Calculated properties

## In2Ba3O5F2 (space group #139)
r2SCAN meta-GGA results
energy of formation: -2.79 eV per atom